Calculated properties

Mg2IrAl in P63/mmc, (0001) surface by RPBE → ΔE_C (RPBE) 3.244 eV, RPBE adsorption energy of CH3 1.06 eV, RPBE adsorption energy difference ΔE_C − ΔE_CH3 2.18 eV
Hf3 N4 Sc2 in C2/m, (010) facet by RPBE → ΔE_C (RPBE) -0.36 eV, ΔE_O (RPBE) -2.67 eV, ΔE_C* − ΔE_O* (RPBE) 2.30 eV
A15 Mo3Ge, (110) facet by RPBE → ΔE_C (RPBE) 1.40 eV, ΔE_O (RPBE) -0.77 eV, ΔE_C* − ΔE_O* (RPBE) 2.17 eV
copper diselenide (CuSe2) in Pnnm, (010) facet by RPBE → ΔE_C (RPBE) 3.91 eV
Ga2 Se2 Te1 in I41md, (110) facet by RPBE (remark: relaxed again to a volume 14% larger than its try's) → ΔE_C (RPBE) 4.01 eV
chalcopyrite silver gallium telluride, (110) facet by RPBE (remark: relaxed again to a volume 10% larger than its try's) → ΔE_C (RPBE) 5.03 eV
Mo1 Ta2 in I4/mmm by RPBE (remark: +1.00 eV on another face) → ΔE_C (RPBE) 0.26 eV
DyNi4P3 in P4/mmm, (102) surface by RPBE → ΔE_C (RPBE) 3.17 eV